DFT results

Co8PdS8 (Fm-3m) by r2SCAN meta-GGA → density 5.64 g/cm³, energy above competing phases 53 meV/atom, cohesive energy 4.28 eV/atom, states at Fermi level 0.42 per eV per atom
double perovskite barium iron molybdenum oxide (Fm-3m) by r2SCAN meta-GGA → density 6.61 g/cm³, energy above competing phases -29 meV/atom, cohesive energy 5.72 eV/atom, states at Fermi level 0.18 per eV per atom
NaCl-type lanthanum monotelluride by r2SCAN meta-GGA → density 6.46 g/cm³, cohesive energy 4.94 eV/atom, states at Fermi level 0.71 per eV per atom; vs observed: density = 6.68 g/cm³ (cubic, theoretical density)
orthorhombic ruthenium ditelluride by r2SCAN meta-GGA → density 8.53 g/cm³, energy above competing phases -398 meV/atom, cohesive energy 4.01 eV/atom; vs observed: RuTe2 (pyrite, Pa-3): density = 9.066 g/cm³
K4Nb2S11 (C2) by r²SCAN+rVV10 → density 2.55 g/cm³, energy above competing phases 55 meV/atom, cohesive energy 4.03 eV/atom
FeAl2O4 (I41/amd) by r²SCAN+U → density 4.26 g/cm³, energy above competing phases -21 meV/atom; vs observed: FeAl2O4 (spinel, Fd-3m): density = 4.28 g/cm³ (298 K, X-ray)
HgI2 (mercury diiodide) (Cmc2_1) by vdW-DF3-opt2 → density 6.52 g/cm³, energy above competing phases -48 meV/atom; vs observed: density = 6.094 g/cm³ (β (yellow, orthorhombic))
RbIn2Cl2F5 (I4/mmm) by r²SCAN+rVV10 → density 3.97 g/cm³, energy above competing phases 83 meV/atom, cohesive energy 3.81 eV/atom